Calculated properties

Task: estimate the r2SCAN+D3(BJ) result for C28H12F4N4O2S2 (space group P-1) (at 3 GPa).
Answer: lowest optical phonon at the zone centre (negative if imaginary) 61.26 cm⁻¹

Task: estimate the PET-OMAD-S (machine-learned potential) result for Cu3BiSe4 (space group C2/m).
Answer: lowest optical phonon at the zone centre (negative if imaginary) -39.39 cm⁻¹